Simulation summary

| Formula | Symmetry | Theory | Remark | Formation energy from the elements [eV/atom] |
|---|---|---|---|---|
| Rb2In4IClBr4 | Cmmm | PBEsol | - | -1.04 |
| Ga4PAsSb2 | Pmm2 | LDA | - | -0.22 |
| MnCd3Se4 | P-42m, #111 | PBEsol | - | -0.49 |
| In2Ga5Sb7 | I-4m2 | TM | doubtful: it includes the strain energy of another functional's geometry | -0.05 |
| Rb2Au6Se3S | Cm | optB86b-vdW | doubtful: it includes the strain energy of another functional's geometry | -0.40 |
| IrCu2Al3 | Cmmm, #65 | r²SCAN | - | -0.51 |
| ilmenite zinc metastannate | - | PBEsol | - | -1.58 |
| TiAuAl | P-62m, #189 | HSE06 | - | -0.47 |
| BaSr3Bi2O | Immm, #71 | r2SCAN+rVV10 | - | -1.68 |
| Pt2Ni4Al3Ge3 | I4/mmm, #139 | HSE06 | - | -0.49 |
| ZnWN2 | P63mc, #186 | r2SCAN+SOC | - | -0.42 |
| Sc3CoPd2 | P4/mmm, #123 | SevenNet-0 (machine-learned potential) | - | -0.74 |